Calculations on the second transition state in the aqueous cleavage of the Si-Si bond of Si(SiH3)(OH)F-SiH3 (a cluster model of silicon) by HF2⁻ (3 further explicit waters, etchant at 1 mol/L, associative path; at this point: Si-Si breaks) with B3LYP-D4/C-PCM yield a Si-Si bond distance (bond to the leaving group) of 3.222 angstrom and an absolute value of the imaginary frequency of 136 cm⁻¹.